First-principles data

PBEsol on HSE06 geometries gives Na on Zn's site next to Na on Zn's site in wurtzite ZnO (P63mc) (charge -1, spin 1/2, about Cs symmetry) (remark: another electronic state than HSE06's) a net spin on all the Na atoms of 0.01 electrons, a net spin on all the O atoms of 0.85 electrons and a net spin on all the Zn atoms of 0.14 electrons.